DFT results

| compound | symmetry | system | theory | remark | result |
|---|---|---|---|---|---|
| Ti2AlC | R-3m | - | WC | - | density of states within about 0.2 eV of the Fermi level 0.374 states/eV per atom; mean Fermi velocity 3.953 10⁵ m/s |
| AuPdSn | F-43m | on the lattice of AuInSn | N12 | - | density of states within about 0.2 eV of the Fermi level 0.553 states/eV per atom; mean Fermi velocity 7.520 10⁵ m/s |
| Hf2S | P6_3/mmc | +2.4% uniaxial strain along [11-20] | DFT-PBEsol | - | density of states within about 0.2 eV of the Fermi level 0.422 states/eV per atom; energy relative to the unstrained cell 4.808 meV/atom; uniaxial stress, positive in tension 3.490 GPa |
| MoMnFeAl | P4mm | +3.6% biaxial strain in the (100) plane | DFT (r2SCAN) | - | density of states within about 0.2 eV of the Fermi level 0.367 states/eV per atom; mean Fermi velocity 2.910 10⁵ m/s; energy relative to the unstrained cell 41.87 meV/atom; mean in-plane stress, positive in tension 14.41 GPa |
| CoAl4 | R-3m | - | HISS | doubtful: the run may have ended in a false, metastable or unconverged electronic or spin state | density of states within about 0.2 eV of the Fermi level 0.255 states/eV per atom; spin polarisation near the Fermi level -6.84 %; largest spin moment on one atom 1.741 μB |
| Ba2TaSnO6 | P4/mmm | +1.5% uniaxial strain along [110], other dimensions held | r²SCAN+SOC | - | density of states within about 0.2 eV of the Fermi level 0.097 states/eV per atom; energy relative to the unstrained cell 2.680 meV/atom; uniaxial stress, positive in tension 3.917 GPa |
| LiSc2In | Cmcm | - | hybrid DFT (HSE06) | - | density of states within about 0.2 eV of the Fermi level 0.390 states/eV per atom; shear modulus (Hill average) 37.00 GPa; Young's modulus (Hill average) 91.52 GPa; Poisson's ratio (Hill average) 0.237; longitudinal speed of sound in a polycrystal 5.132 km/s; transverse speed of sound in a polycrystal 3.014 km/s |
| AgNi2AlO4 | I-42m | on the lattice of AgZn2AlO4 | r²SCAN+rVV10 | doubtful: the run may have ended in a false, metastable or unconverged electronic or spin state | density of states within about 0.2 eV of the Fermi level 0.305 states/eV per atom; spin polarisation near the Fermi level -99.21 % |
| Zr3AlC | Pm-3m | on the lattice of Ti3AlC | HSEsol | - | density of states within about 0.2 eV of the Fermi level 0.237 states/eV per atom |
| ScNi2Si2 | I4/mmm | - | hybrid DFT (HSE06) | - | density of states within about 0.2 eV of the Fermi level 0.447 states/eV per atom |
| RuCu3 | P-6m2 | - | vdW-DF-C09 | - | density of states within about 0.2 eV of the Fermi level 0.758 states/eV per atom |
| Pb2Fe2OS2F2 | I4/mmm | -1% biaxial strain in the (001) plane | DFT (LDA) | - | density of states within about 0.2 eV of the Fermi level 0.582 states/eV per atom; spin polarisation near the Fermi level -44.82 %; largest spin moment on one atom 3.041 μB |